Calculated properties

- σ-Ni2P2O7 (P21/c): r2SCAN+U second-order elastic constant C46 -13.7 GPa
- orthorhombic Y3PS2 (No. 71): r2SCAN second-order elastic constant C11 170 GPa, second-order elastic constant C12 29.3 GPa, second-order elastic constant C13 82.3 GPa, second-order elastic constant C22 235 GPa, second-order elastic constant C23 30.5 GPa, second-order elastic constant C33 162 GPa